Calculated properties

[HSE06] monoclinic zirconium oxide [P21/c], (C_{O} + Nb_{Zr}) complex, charge -2, spin 1/2, on the O site with 4 Zr at a mean 2.21 Å, about C1 symmetry, nucleus: Zr with 6 O at 2.08 to 2.30 Å and 1 C at 2.15 Å, 3.3 Å from the atom with the most spin (remark: hardly checked against measurements for such a metal; the isotropic part is numerically unsure by about 3 MHz; the isotropic part lacks core polarization): ⁹¹Zr isotropic hyperfine coupling constant = 5.75 MHz